SevenNet-0 (machine-learned potential) run on ordered GaAs0.4Sb0.6 [Cm, monoclinic] finished: average volume per atom = 27.3 Å³/atom
PBEsol run on Mo4GaS8 [F-43m], W substituting for Mo, 25% W (remark: doubtful: the smearing may have much effect on the result) finished: spin polarisation in the vicinity of the Fermi level = -4.17 %, total spin moment m_s of the cell = 0.427 μB, maximum site-projected spin moment = 0.077 μB
PBEsol run on Ba2In2O5 [Ima2], Zn substituting for In (6-fold site), 1 in 8 finished: substitution energy E_sub = 2.00 eV
r2SCAN+SOC run on SrAu4CuGa2 [R-3m, rhombohedral] finished: average DOS within approximately ±0.4 eV of the Fermi level = 0.329 states/eV per atom
HSE06 run on Ti2Rh9Zn [P4/mmm, tetragonal], neutral missing Ti atom, cell size N_atoms = 48 finished: average DOS within approximately ±0.4 eV of the Fermi level = 0.611 states/eV per atom
HSE06 run on NaTl2MnCl6 [I4/m, tetragonal], neutral native Tl interstitial, cell size N_atoms = 30 finished: calculated largest gap near E_F = 1.806 eV, calculated HOMO-LUMO energy gap ΔE_HL = 0.809 eV, total spin moment m_s of the cell = 13 μB, maximum site-projected spin moment = 4.530 μB
HSEsol run on Fe7B3 [P63mc, hexagonal], neutral C in an interstitial position, cell size N_atoms = 40 finished: average DOS within approximately ±0.4 eV of the Fermi level = 0.245 states/eV per atom, spin polarisation in the vicinity of the Fermi level = -20.30 %, total spin moment m_s of the cell = 69.37 μB, maximum site-projected spin moment = 2.906 μB
r²SCAN run on Mo6CoPt [P4/mmm, tetragonal], neutral Co-on-Mo antisite defect (next to 2 Co, 8 Mo and 2 Pt), 32-atom supercell, referenced to the pure elements finished: E_form = -0.01 eV